First-principles data

compound  case  method  mean bond length from Au to the ligand's ring N [Å]  mean bond length from Au to hydroxide [Å]  mean bond length from Au to water [Å]  number of hydrogen bonds donated to the outer waters  number of hydrogen bonds accepted from the outer waters
[Au(CH3N5)(OH)(H2O)2]²⁺(aq)  square planar, singlet, ligand bound by 1 ring N, protonated at ring N; ligand, in any protonation state: 5-aminotetrazolate  B3LYP-D4/C-PCM with 12 explicit outer waters  2.007  1.971  2.015  6  1